According to DFT (PBE), 1T-CrSe2 has a magnetic moment of 0.74 μB/atom.